hexagonal CaMnN2 [No. 194] (spin polarization neglected) was studied in rSCAN, where its density of states within about 0.4 eV of the Fermi level equals 0.972 states/eV per atom.